First-principles data

| Compound | Symmetry | Theory | Remark | Formation energy referenced to the Imm2 phases of Cd3Mg2S4Se and Hg3Mg2S4Se [meV/atom] |
|---|---|---|---|---|
| Cd1 Hg2 Mg2 S4 Se1 | Imm2 | DFT-LDA | doubtful: it includes the strain energy of another functional's geometry | 5.452 |